Ti2W2C3 (R-3m); DFT (r2SCAN); shear modulus: 171 GPa; Young's modulus: 432 GPa